First-principles data

formula & symmetry & theory & calculated band-gap energy [eV] \\
\hline
Ni$_2$Mn$_8$N$_9$ & #65 & DFT-r2SCAN & 0.00 \\